Computed values

PBEsol on r2SCAN+rVV10 geometries gives a free-standing (-111) film of 6 cation layers cut from monoclinic (P21/c) HfO2 (with 2 H2O taken up on each face, doped with 2 Y for Hf and 1 O vacancy per 44 Å² cell, dopants in the second cation layer) (remark: not checked against measurements; sensitive to the arrangement of H) a doping-induced change in the vacuum level difference (dopant-side surface minus opposite surface) of -0.09 eV.

r2SCAN on r2SCAN+rVV10 geometries predicts that a free-standing (101) film of 6 cation layers cut from tetragonal (P42/nmc) Hf0.5Zr0.5O2 (indexed on a 3.6 × 3.6 × 5.2 Å cell, Hf and Zr in alternate planes, with 2 H2O taken up on each face, doped with 1 Ti for Hf per 45 Å² cell, dopants in the outermost cation layer at the face with the higher vacuum level before doping) (remark: not checked against measurements; sensitive to the arrangement of H) has a ΔE$_{vac}$(doped) − ΔE$_{vac}$(undoped), both taken as the originally higher-E$_{vac}$ face minus the originally lower one of -0.10 eV.

r2SCAN on r2SCAN+rVV10 geometries predicts that a substrate-free film of 7 cation layers cut parallel to (0001) from a wurtzite-type AlN crystal (P63mc) (2×2 cell (33 Å²), OH⁻ on the +P face and H⁺ on the −P face, 3 each, 1 In-for-Al substitution(s) in the outermost cation layer at the +P surface) (remark: not checked against measurements; sensitive to the arrangement of H) has a change in E$_{vac}$(positive polar face) − E$_{vac}$(negative polar face) due to doping of 0.06 eV.

r2SCAN on r2SCAN+rVV10 geometries gives a free-standing (101) film of 6 cation layers cut from tetragonal (P42/nmc) Hf0.5Zr0.5O2 (indexed on a 3.6 × 3.6 × 5.2 Å cell, Hf and Zr in alternate planes, with 2 H2O taken up on each face, doped with 2 N for O and 1 O vacancy per 45 Å² cell, dopants in the second cation layer at the face with the higher vacuum level before doping) (remark: not checked against measurements; includes a lasting rearrangement of the host; sensitive to the arrangement of H) a ΔE$_{vac}$(doped) − ΔE$_{vac}$(undoped), both taken as the originally higher-E$_{vac}$ face minus the originally lower one of -1.11 eV.